Computed values

crystal  symmetry  system  functional  remark  result
Gd2W4O15  P21/c  -  r2SCAN+U  -  density ρ 6.24 g/cm3; decomposition energy (negative if stable) 28 meV atom⁻¹
Gd2Sn2O7  Fd-3m  (211) surface  DFT (r2SCAN)  with the NH3 split  cation-site NH<sub>3</sub> adsorption energy -3.69 eV